Formula; Space group; Case; Theory; Result
Nb6FeIr; Pm-3, #200; 193Ir Mössbauer spectrum; DFT-r2SCAN; "iridium isomer shift referenced to metallic iridium 1.79 mm/s; nuclear quadrupole splitting of Ir 0.00 mm/s"
YAsS4; P-1, #2; -; r2SCAN+rVV10; "average partial charge on yttrium by Bader partitioning 2.04 e; average partial charge on arsenic by Bader partitioning 1.17 e; average partial charge on sulfur by Bader partitioning -0.80 e"